- ordered AlP₀.₅As₀.₅ (space group P-4m2), tellurium on the phosphorus site, 1 out of 8: SevenNet-l3i5 (machine-learned potential) substitution energy 0.60 eV
- Co₆MoNb (space group P-6m2), gold on the cobalt site (site 2 of 2), 1 out of 18: SevenNet-0 (machine-learned potential) substitution energy 1.09 eV